First-principles data

| Formula | System | Functional | Remark | Result |
|---|---|---|---|---|
| hydrogenated amorphous silicon carbide (SiC:H) with 42% H (modelled as Si40C44H60) | reaction Si-C + CH3OH → Si-OCH3 + H-C of one molecule with one Si-C bond, at one 1.86 Å bond picked as typical, with the attacked Si bonded to 1 H and 3 C, and the leaving C to 4 Si at angles of 95°, 104° and 109° to the bond, at the transition state | r²SCAN+rVV10 | the glass is a bond-switching model | q$_{Bader}$(attacked Si) 2.79 e; net Bader charge on the departing C -2.48 e; Bader charge on the O atom of the molecule -1.35 e; AIM charge on the hydrogen atom being transferred 0.54 e |
| amorphous SiOCN with 11% H (modelled as Si40O40N18C10H14) | reaction Si-C + H2S → Si-SH + H-C of one molecule with one Si-C bond, at one 1.86 Å bond picked as typical, with the attacked Si bonded to 2 O, 1 N and 1 C, and the leaving C to 2 H and 2 Si at angles of 109°, 110° and 112° to the bond, with the molecule beside it, before it reacts | r²SCAN+rVV10 | the glass is a bond-switching model | q$_{Bader}$(attacked Si) 3.12 e; net Bader charge on the departing C -1.48 e; Bader charge on the S atom of the molecule 0.03 e; AIM charge on the hydrogen atom being transferred -0.01 e |
| hydrogenated amorphous silicon carbonitride (SiCN:H) with 21% H (modelled as Si46N32C26H28) | reaction Si-H + HBr → Si-Br + H2 of one molecule with one Si-H bond, at one 1.49 Å bond picked as typical, with the attacked Si bonded to 1 H, 1 N and 2 C, and the leaving H to 1 Si, in the product | r²SCAN+rVV10 | the glass is a bond-switching model | q$_{Bader}$(attacked Si) 2.79 e; Bader charge on the Br atom of the molecule -0.69 e |